Relaxed structures from a DFT study of B on Si's site in SiC (F-43m)

They can include metastable forms and reference structures, such as a clean host or a free molecule. Learned potentials proposed many of the starting structures, and made any amorphous part.

A periodic cell (BC108Si107, charge -1), relaxed in HSE06:
216
Lattice="0 13.0701 0 -13.0701 0 0 0 0 13.0701" pbc="T T T"
C -11.98 1.09 1.087
C -7.623 1.093 1.085
C -3.269 1.09 1.088
C -9.8 3.27 1.086
C -5.446 3.27 1.087
C -1.09 3.269 1.088
C -11.978 5.447 1.085
C -7.623 5.447 1.087
C -3.269 5.446 1.087
C -9.801 7.624 1.087
C -5.447 7.624 1.087
C -1.092 7.623 1.085
C -11.981 9.801 1.088
C -7.624 9.801 1.087
C -3.27 9.8 1.086
C -9.801 11.981 1.088
C -5.447 11.978 1.085
C -1.09 11.98 1.087
Si -10.89 0 2.177
Si -6.535 0 2.177
Si -2.18 0 2.177
Si -8.711 2.181 2.177
Si -4.359 2.181 2.178
Si 0 2.18 2.177
Si -10.889 4.359 2.177
Si -6.535 4.359 2.177
Si -2.181 4.359 2.178
Si -8.711 6.535 2.177
Si -4.359 6.535 2.177
Si 0 6.535 2.177
Si -10.889 8.711 2.178
Si -6.535 8.711 2.177
Si -2.181 8.711 2.177
Si -8.711 10.889 2.178
Si -4.359 10.889 2.177
Si 0 10.89 2.177
C -9.801 1.09 3.267
C -5.447 1.093 3.27
C -1.09 1.09 3.267
C -11.981 3.269 3.267
C -7.624 3.269 3.268
C -3.27 3.27 3.269
C -9.801 5.446 3.268
C -5.447 5.447 3.267
C -1.092 5.447 3.27
C -11.978 7.623 3.27
C -7.623 7.624 3.267
C -3.269 7.624 3.268
C -9.8 9.8 3.269
C -5.446 9.801 3.268
C -1.09 9.801 3.267
C -11.98 11.98 3.267
C -7.623 11.978 3.27
C -3.269 11.981 3.267
Si -8.711 0 4.358
Si -4.359 0 4.358
Si 0 0 4.357
Si -10.89 2.181 4.358
Si -6.534 2.188 4.365
Si -2.181 2.181 4.358
Si -8.709 4.362 4.363
Si -4.361 4.361 4.365
Si 0 4.359 4.358
Si -10.882 6.536 4.365
Si -6.535 6.535 4.364
Si -2.188 6.535 4.365
Si -8.709 8.709 4.365
Si -4.362 8.709 4.363
Si 0 8.711 4.358
Si -10.89 10.89 4.358
Si -6.536 10.882 4.365
Si -2.18 10.89 4.358
C -11.981 1.09 5.446
C -7.624 1.091 5.447
C -3.27 1.092 5.447
C -9.802 3.269 5.446
C -1.091 3.27 5.447
C -11.98 5.446 5.447
C -7.624 5.447 5.447
C -5.446 7.624 5.447
C -1.091 7.624 5.447
C -11.979 9.8 5.447
C -3.268 9.802 5.446
C -9.8 11.979 5.447
C -5.446 11.98 5.447
C -1.09 11.981 5.446
C -5.45 3.281 5.459
C -3.281 5.45 5.459
C -9.789 7.62 5.459
C -7.62 9.789 5.459
Si -10.889 0 6.536
Si -6.535 0 6.536
Si -2.181 0 6.536
Si -8.709 2.185 6.539
Si -4.361 2.188 6.538
Si 0 2.181 6.536
Si -10.885 4.362 6.539
Si -2.188 4.361 6.538
Si 0 6.535 6.536
Si -10.883 8.709 6.538
Si -2.185 8.709 6.539
Si -8.709 10.883 6.538
Si -4.362 10.885 6.539
Si 0 10.889 6.536
Si -6.53 4.394 6.571
Si -8.676 6.54 6.571
Si -4.394 6.53 6.571
Si -6.54 8.676 6.571
C -9.801 1.091 7.624
C -5.447 1.09 7.624
C -1.092 1.093 7.624
C -11.98 3.269 7.623
C -7.624 3.27 7.624
C -3.281 3.281 7.627
C -9.8 5.447 7.624
C -1.09 5.447 7.624
C -11.98 7.624 7.624
C -3.27 7.624 7.624
C -9.789 9.789 7.627
C -5.446 9.8 7.624
C -1.091 9.801 7.624
C -11.978 11.978 7.624
C -7.623 11.98 7.624
C -3.269 11.98 7.624
C -5.517 5.517 7.694
C -7.553 7.553 7.694
Si -8.711 0 8.712
Si -4.359 0 8.712
Si 0 0 8.712
Si -10.882 2.188 8.713
Si -6.535 2.186 8.712
Si -2.188 2.188 8.712
Si -8.676 4.394 8.718
Si -4.394 4.394 8.707
Si 0 4.359 8.712
Si -10.884 6.535 8.712
B -6.535 6.535 8.712
Si -2.186 6.535 8.712
Si -8.676 8.676 8.707
Si -4.394 8.676 8.718
Si 0 8.711 8.712
Si -10.882 10.882 8.712
Si -6.535 10.884 8.712
Si -2.188 10.882 8.713
C -7.553 5.517 9.73
C -5.517 7.553 9.73
C -11.978 1.093 9.8
C -7.623 1.09 9.801
C -3.269 1.091 9.801
C -9.789 3.281 9.797
C -5.446 3.27 9.801
C -1.091 3.27 9.801
C -11.98 5.447 9.801
C -3.27 5.447 9.801
C -9.8 7.624 9.801
C -1.09 7.624 9.801
C -11.98 9.801 9.801
C -7.624 9.8 9.801
C -3.281 9.789 9.797
C -9.801 11.98 9.801
C -5.447 11.98 9.801
C -1.092 11.978 9.8
Si -10.889 0 10.888
Si -6.535 0 10.888
Si -2.181 0 10.888
Si -8.709 2.188 10.887
Si -4.362 2.185 10.886
Si 0 2.181 10.888
Si -10.883 4.361 10.886
Si -6.54 4.394 10.853
Si -2.185 4.362 10.886
Si -8.676 6.53 10.853
Si -4.394 6.54 10.853
Si 0 6.535 10.888
Si -10.885 8.709 10.886
Si -6.53 8.676 10.853
Si -2.188 8.709 10.886
Si -8.709 10.885 10.886
Si -4.361 10.883 10.886
Si 0 10.889 10.888
C -9.8 1.092 11.977
C -5.446 1.091 11.978
C -1.089 1.09 11.979
C -11.979 3.27 11.977
C -7.62 3.281 11.966
C -3.268 3.269 11.979
C -5.446 5.447 11.977
C -1.091 5.446 11.978
C -9.789 5.45 11.966
C -11.98 7.624 11.978
C -7.624 7.624 11.977
C -3.281 7.62 11.966
C -9.802 9.802 11.979
C -5.45 9.789 11.966
C -1.091 9.8 11.977
C -11.981 11.981 11.979
C -7.624 11.98 11.978
C -3.27 11.979 11.977
Si -8.711 0 13.066
Si -4.359 0 13.066
Si 0 0 13.068
Si -10.89 2.181 13.067
Si -6.536 2.188 13.059
Si -2.18 2.181 13.067
Si -8.709 4.361 13.06
Si -4.362 4.362 13.062
Si 0 4.359 13.066
Si -10.882 6.535 13.059
Si -6.535 6.535 13.061
Si -2.188 6.536 13.059
Si -8.709 8.709 13.062
Si -4.361 8.709 13.06
Si 0 8.711 13.066
Si -10.89 10.89 13.067
Si -6.534 10.882 13.059
Si -2.181 10.89 13.067
